At the LAK ΔSCF on r²SCAN geometries level, an O atom (neighbours Ga at 1.91 Å (which has 4 O), Ga at 1.98 Å (4 O), Zn at 2.15 Å (4 O), In at 2.20 Å (5 O); 3.62 Å from the defect) at an O vacancy holding one H (charge +1; as H on metal; the missing O was bonded to 1 In, 1 Ga and 2 Zn; nearest metals Ga at 1.9 Å, Zn at 2.3 Å, Zn at 2.4 Å, In at 2.5 Å and Zn at 3.2 Å) in amorphous InGaZnO4 (a-InGaZnO4) (remark: not checked against measurements; a learned potential made the glass; without the cell's charged background, about 0.2 eV higher per unit of positive charge) shows a core-level O 1s binding-energy shift (relative to its element's mean in the defect-free film) of 1.00 eV.